Calculated properties

## amorphous Si3N4 with 4.3 NH2 and 4.3 NH per nm², reaction SiMe3(NHSiMe3) → hmds* + H* (by N-H scission, opening one of the surface's Si-N bonds; SiMe3(NHSiMe3) = hexamethyldisilazane), 1.16 nm² cell
HSE06-D3(BJ)//r2SCAN+rVV10 results
remark: r2SCAN+rVV10 missed its lab check on barriers; its edge-sharing tetrahedra may be unusually reactive; one patch of a glass that a learned potential made; the saddle covers only part of the step; the slab has a lower form
reaction barrier from the adsorbed state: 2.00 eV
saddle-point energy relative to the isolated reactants: 1.03 eV

## OH-terminated SiO2(101) (α-cristobalite, single silanols, 4.9 OH nm⁻²), etch step (*O)3Si(NH2) + HF(g) → (*O)2SiF(NH2) + *OH (HF breaking the Si-O back bond), 1.63 nm² cell
HSE06-D3(BJ)//r2SCAN+rVV10 with a ωB97M-V cluster correction results
remark: r2SCAN+rVV10 missed its lab check on barriers; a higher saddle may lie on the way
activation energy E_a with respect to the adsorbed reactant state: 1.47 eV
ΔE_TS vs. isolated reactants: 0.74 eV
backward barrier: 0.45 eV

## amorphous Al2O3 with 7.2 OH per nm², carrying the product of MoF6 → MoF5* + F* (with one of the surface's O pulled off it and onto the Mo in the product's settled form, so that the unit has no bond to the surface), reaction MoOF5* + H2 → MoHF5(OH)*, 1.11 nm² cell
rev-vdW-DF2//r2SCAN+rVV10 results
remark: not checked against measurements; one patch of a glass that a learned potential made; the precursor's own reaction is doubtful; the slab has a lower form
reaction barrier from the adsorbed state: 2.27 eV
saddle-point energy relative to the isolated reactants: 2.18 eV
reaction energy with the products still adsorbed, referenced to the separated reactants: 1.26 eV

## Cl/Si0.5Ge0.5(100)-(2×1) at a coverage of one Cl on each dimer atom, etch step (*Ge)(*Si)GeCl2 + HCl(g) → (*Si)GeCl3 + *GeH (HCl breaking the Ge-Ge back bond; once the site has reacted with 1 Cl2), at the Ge that starts bonded to Cl at 2.18, Cl at 2.27, Si at 2.44 and Ge at 2.52 Å, whose 2.52 Å bond breaks, 1.22 nm² cell
RPBE//r2SCAN+rVV10 results
remark: r2SCAN+rVV10 missed its lab check on barriers; includes the strain of a crowded layer; one random arrangement of the alloy
activation energy E_a with respect to the adsorbed reactant state: 1.72 eV
ΔE_TS vs. isolated reactants: 1.79 eV
backward barrier: 1.29 eV
overall barrier height (largest energy of any state relative to any preceding state): 1.79 eV

## a-HfO2 with an OH site density of 6.7 sites/nm², reaction OH* + HexSH → C6H13S* + H2O (HexSH = hexanethiol), 1.19 nm² cell
HSE06-D3(BJ)//r2SCAN+rVV10 results
remark: r2SCAN+rVV10 missed its lab check on barriers; a higher saddle may lie on the way; an approximate top, which may be no true saddle; one patch of a glass that a learned potential made
reaction barrier from the adsorbed state: 0.41 eV
saddle-point energy relative to the isolated reactants: -1.04 eV

## clean TiN(100) surface, reaction [C2H6N]* + Ru(C6H6)(chd) → [C2H6N]Ru(C6H6)* + chd (Ru(C6H6)(chd) = (benzene)(1,3-cyclohexadiene)ruthenium) at a full inhibitor layer of bis(dimethylamino)dimethylsilane (bound by SiMe2(NMe2)2 → SiC4H12N* + C2H6N*; 1.1 per nm²), 1.78 nm² cell
rev-vdW-DF2//r2SCAN+rVV10 results
remark: not checked against measurements; from a constrained structure, not a true saddle; its electronic state is in doubt; the true top may be higher
reaction barrier from the adsorbed state: 2.70 eV

## H-terminated Si(001)-(2×1) stepped surface whose SB step edges are rebonded, reaction SiH4(g) + H* → SiH3* + H2(g) (exchange with a surface group; the molecule's Si atom gives one of its own H atoms to the leaving group, and takes the surface's) at a surface Si atom that is rebonded to a step, 4.73 nm² cell
ωB97M-V//r2SCAN+rVV10 with a CCSD(T) cluster correction results
remark: not checked against measurements
energy barrier measured from the adsorbed state: 2.48 eV
energy of the transition state above the separated reactants: 2.23 eV
E_a,rev (from adsorbed products): 2.43 eV
max(E_j − E_i) over all states i and later states j of the reaction path, including the desorbed state: 2.48 eV

## clean GaP(110) surface, reaction PH3(g) → PH2* + H* (dissociative adsorption; PH2 goes to the Ga atom and H to the P atom) at two bonded surface atoms (bare Ga and bare P), 1.25 nm² cell
HSE06-D3(BJ)//r2SCAN+rVV10 results
remark: r2SCAN+rVV10 missed its lab check on barriers
reaction barrier with respect to the adsorbed initial state: 1.31 eV
ΔE_TS (vs. separated reactants): 0.31 eV
reverse activation barrier E_a,r: 1.31 eV

## bare (110) face of molybdenum, reaction Zr(NMe2)4 → Zr(NMe2)3* + NMe2* (Zr(NMe2)4 = tetrakis(dimethylamido)zirconium), 1.12 nm² cell
rev-vdW-DF2//r2SCAN+rVV10 results
remark: r2SCAN+rVV10 missed its lab check on barriers; a higher saddle may lie on the way; crowded by its periodic images
reaction barrier from the adsorbed state: 0.45 eV

## otherwise H-passivated Ge(110) surface, reaction GeH3C4H9(g) → GeH2C4H9* + H* (dissociative adsorption) at two bonded surface atoms (bare Ge and bare Ge), 1.36 nm² cell
RPBE//r2SCAN+rVV10 results
remark: r2SCAN+rVV10 missed its lab check on barriers
energy barrier measured from the adsorbed state: 0.87 eV
energy of the transition state above the separated reactants: 1.12 eV
reverse activation barrier E_a(rev): 1.83 eV
energetic span δE, max(E_j − E_i) with state j after state i: 1.12 eV

## bare W(110), reaction WCl5 → WCl4* + Cl* at a full inhibitor layer of acetic acid (bound by AcOH → C2H3O2* + ½ H2; 7.4 per nm²), 1.48 nm² cell
optB88-vdW//r2SCAN+rVV10 results
remark: not checked against measurements; from a constrained structure, not a true saddle; the adsorbed precursor is ionized, so this holds only at about one per cell
reaction barrier from the adsorbed state: 5.31 eV

## hydrogen-terminated Ge(110) surface, reaction H* + H* → H2(g) (recombinative desorption) at two top atoms that surface each other across a trough (Ge-H and Sn-H), 1.36 nm² cell
RPBE//r2SCAN+rVV10 results
remark: r2SCAN+rVV10 missed its lab check on barriers
E_a: 0.97 eV
E_a,rev (from adsorbed products): 0.20 eV
max(E_j − E_i) over all states i and later states j of the reaction path, including the desorbed state: 0.97 eV